Computed values

We ran rev-vdW-DF2 on AuZn (P-6m2, #187) (at the lattice parameters of AuAl) (remark: without LO-TO splitting) and found that its top zone-centre optical mode is 152 cm^-1.

When AuGeAs$_{2}$ (C2/m, #12) (+1.5% (010) biaxial strain) is calculated with DFT (PBEsol) (remark: without LO-TO splitting), the top zone-centre optical mode is 232 cm^-1.

We ran DFT (r2SCAN) on Cs$_{2}$SeF$_{4}$Cl$_{2}$ (I4/m, #87) (remark: without LO-TO splitting) and found that its top zone-centre optical mode is 493 cm^-1.

When L12-ordered Au$_{3}$Cu (sheared by +1.2% between the [110] and [001] axes) is calculated with DFT (PBEsol) (remark: without LO-TO splitting), the top zone-centre optical mode is 169 cm^-1.

We ran DFT (PBEsol) on monoclinic AlNbO4 (C2/m) (remark: without LO-TO splitting) and found that its top zone-centre optical mode is 921 cm^-1.

When Nb2Ti3Ir (R-3m) (on the lattice of Zr2Ti3Ir) is calculated with DFT (PBEsol) (remark: without LO-TO splitting), the top zone-centre optical mode is 370 cm^-1.

We ran hybrid DFT (HSE06) on Sr$_{2}$PtZn (Amm2, #38) (remark: without LO-TO splitting) and found that its top zone-centre optical mode is 171 cm^-1.

When In$_{5}$GaAs$_{2}$P$_{4}$ (C2, #5) is calculated with DFT (PBEsol) (remark: without LO-TO splitting), the top zone-centre optical mode is 340 cm^-1.